Q: What does r2SCAN give for Fe3RuY2 (P63/mmc)?
A: The near-Fermi-level density of states (DOS, window half-width ≈ 0.4 eV) is 0.710 states/eV per atom, the spin polarisation near the Fermi level is -44.75 % and the largest local spin magnetic moment μ_spin is 2.786 μ_B.

Task: estimate the revTPSS result for Ag3AsSe4 (Pmn21) (remark: doubtful: it includes the strain energy of another functional's geometry).
Answer: E_f 0.0 eV atom⁻¹